Computed values

| compound | space group | system | method | result |
|---|---|---|---|---|
| orthorhombic SrO₃ (strontium oxide) | Aea2 | at a temperature of 300 K | r2SCAN | four phonon percent of heat carrying phonons scattering 22; tunnelling percent of conductivity 7 |
| orthorhombic SnSbO₄ | Cmmm | at a temperature of 300 K | r2SCAN | four phonon percent of heat carrying phonons scattering 8; tunnelling percent of conductivity 8 |
| monoclinic Sn(NH₂)₂F₂ | C2/m | at a temperature of 300 K | r2SCAN+rVV10 | four phonon percent of heat carrying phonons scattering 12; tunnelling percent of conductivity 2 |
| monoclinic BiP₃O₉ | P2₁/c | at a temperature of 600 K | r2SCAN | four phonon percent of heat carrying phonons scattering 12; tunnelling percent of conductivity 39 |
| triclinic GaPO₃S | P1 | at a temperature of 600 K | r2SCAN | four phonon percent of heat carrying phonons scattering 17; tunnelling percent of conductivity 4 |
| monoclinic CsMnGa₂(PO₄)₃·2H₂O | C2/c | at a temperature of 300 K | r2SCAN+U | four phonon percent of heat carrying phonons scattering 10; tunnelling percent of conductivity 26 |
| monoclinic ScP₃O₉ | Cc | at a temperature of 300 K | r2SCAN | four phonon percent of heat carrying phonons scattering 9; tunnelling percent of conductivity 22 |
| trigonal CoS₂O₆F₂ | P3̄ | at a temperature of 300 K | r2SCAN+U+rVV10 | four phonon percent of heat carrying phonons scattering 10; tunnelling percent of conductivity 8 |
| Ge3N4 | I-43d | at 300 K | r2SCAN | four phonon percent of heat carrying phonons scattering 3; tunnelling percent of conductivity 1 |
| monoclinic K₂Cu₃P₄O₁₂F₄ | P2₁/c | at a temperature of 300 K | r2SCAN | four phonon percent of heat carrying phonons scattering 12; tunnelling percent of conductivity 41 |
| rhombohedral Mn₃PtS₈ (manganese platinum sulfide) | R3̄m | at a temperature of 600 K | r2SCAN+rVV10 | four phonon percent of heat carrying phonons scattering 12 |
| monoclinic Li₂Sn(OH)₆·2H₂O | P2₁/c | at a temperature of 300 K | r2SCAN+rVV10 | four phonon percent of heat carrying phonons scattering 7; tunnelling percent of conductivity 6 |
| monoclinic Zn₂(BO₃)(OH) | P2₁ | at a temperature of 300 K | r2SCAN | four phonon percent of heat carrying phonons scattering 7; tunnelling percent of conductivity 4 |
| triclinic Gd₂Zn(SO₄)₂(TeO₃)₂ | P1̄ | at a temperature of 300 K | r2SCAN | four phonon percent of heat carrying phonons scattering 7; tunnelling percent of conductivity 13 |
| Cs2LiLa(BO3)2 | Pbcm | at 300 K | r2SCAN | four phonon percent of heat carrying phonons scattering 14; tunnelling percent of conductivity 29 |
| orthorhombic Na₂Ca₂(CO₃)₃ | Amm2 | at a temperature of 300 K | r2SCAN | four phonon percent of heat carrying phonons scattering 13; tunnelling percent of conductivity 24 |